At the r2SCAN shifted to the HSE06 gap level, NdOsO4 in Pna21 shows a n∞ of 2.66, an ε_inf of 7.10, a real part of the complex refractive index at 589 nm of 3.35, a static electronic birefringence of 0.279, a refractive-index anisotropy at 589 nm of 0.647 and a threshold energy for direct absorption of 1 per micrometer of 2.19 eV.
According to r²SCAN, Ta4NbGe3 in I4/mcm has a dNN(Ge–Ge) of 2.57 Å, a dNN(Nb–Nb) of 2.57 Å and a nearest-neighbour Ta–Ge distance of 2.68 Å.
According to r²SCAN, cubic SrRu4Sb12 in Im-3 has a C_abs/V of a small sphere in water (400–700 nm) of 6.4 μm²/μm³ and a C_abs/V of a small sphere in water (700–1350 nm) of 2.9 μm²/μm³.
At the r2SCAN+rVV10 level, C10H9Br4N3Pt in P21/m shows an electron density-of-states effective mass of 2.5 m₀, an effective conduction band density of states (300 K) of 9.8e+19 per cm³, an energy separation to the next conduction band of 0.00 eV, an effective mass of holes of 2.2 m₀, a hole DOS effective mass of 5.3 m₀ and a hole effective density of states (Nv) at 300 K of 3.1e+20 per cm³.
At the r2SCAN+rVV10 level, orthorhombic BaBi2CuS4 in Cmcm shows a plasma energy of 2.36 eV, a Fermi velocity vF (rms) of 5.87 ×10⁵ m/s, a figure of merit ρ0λ of 56.9 ×10⁻¹⁶ Ω m², a min. plasma freq. of 0.38 eV, a maximum plasma frequency of 3.94 eV and a resistivity scaling figure of merit ρλ for the best axis of 21.5 ×10⁻¹⁶ Ω m².
According to r2SCAN+rVV10, orthorhombic Ba2GaAlTe5 in Cmc2_1 has a 5s orbital population per Te atom (occupied states) of 1.8, an occupied Te 5s band center relative to the valence band maximum of -10.54 eV, a 5p orbital population per Te atom (occupied states) of 4.8 and an occupied Te 5p band center relative to the valence band maximum of -1.93 eV.
According to r²SCAN, cubic La4Pd12Si in Im-3m has a lightness (L*) of 73, an a* of -2, a CIE 1976 b* coordinate of -3 and a colour coordinate C* (CIELAB) of 3.
According to r²SCAN, tetragonal Sr2NiIr3Sn4 in P-4m2 has an interband part of Im ε(ω) at a photon energy of 3 eV of 7.3 and an interband part of Im ε(ω) at a photon energy of 5 eV of 6.4.
According to r2SCAN+rVV10, monoclinic Tl4Sb2S5 in Cm has an electron density-of-states effective mass of 0.72 m₀, an effective conduction band density of states (300 K) of 1.5e+19 per cm³, an energy separation to the next conduction band of 0.59 eV, an effective mass of holes of 0.80 m₀, a hole DOS effective mass of 1.2 m₀ and a hole effective density of states (Nv) at 300 K of 3.4e+19 per cm³.
According to r²SCAN, tetragonal Ca2Pt3CuSi4 in P-4m2 has a plasma energy of 4.86 eV, a Fermi velocity vF (rms) of 6.43 ×10⁵ m/s, a figure of merit ρ0λ of 13.8 ×10⁻¹⁶ Ω m², a min. plasma freq. of 2.79 eV, a maximum plasma frequency of 5.62 eV and a resistivity scaling figure of merit ρλ for the best axis of 10.4 ×10⁻¹⁶ Ω m².
According to r2SCAN+rVV10, monoclinic Tl2UGeS4 in P2/m has a 6s orbital population per Tl atom (occupied states) of 1.9, an occupied Tl 6s band center relative to the valence band maximum of -5.16 eV, a 6p orbital population per Tl atom (occupied states) of 0.9, a 6d orbital population per U atom (occupied states) of 2.4, a 5f orbital population per U atom (occupied states) of 2.9 and an occupied U 5f band center relative to the valence band maximum of -1.03 eV.
At the r²SCAN level, MgIr2Ga in P4/mmm shows a reflection dip wavelength λ_dip of 670 nm and a R at the reflectance dip of 40 %.